Simulation summary

* InGa₃Sb₂As₂ (R3m): DFT-r2SCAN average volume per atom 27.2 Å³ per atom